DFT results

Mg2HfGeO6 (R3, rhombohedral), R3 ordering, 54% unlike pairs by AM05 (remark: doubtful: it includes the strain energy of another functional's geometry) → energy relative to the R3 ordering with 46% unlike pairs 20.57 meV atom⁻¹